Computed values

monoclinic Hg4SSe2Te (space group P2/m) was studied in PBEsol, where its formation energy equals -0.07 eV/atom.

Within r2SCAN, MnCo2Ga3 (space group P4/mmm) (-2.4% biaxial strain in the (110) plane) is found to have a density of states within about 0.2 eV of the Fermi level of 0.379 states/eV per atom, a spin polarisation near the Fermi level of -17.95 %, a largest spin moment on one atom of 3.149 μB, an energy relative to the unstrained cell of 12.53 meV/atom and a mean in-plane stress, positive in tension of -7.094 GPa.

hexagonal CaCuP (space group P63/mmc) was studied in HSE06, where its volume equals 18.6 Å³/atom.

Zr2N2Se (space group P63/mmc) (+1% biaxial strain in the (0001) plane, other dimensions held) was studied in AM05, where its energy relative to the unstrained cell equals 3.419 meV/atom and its mean in-plane stress, positive in tension equals 3.803 GPa.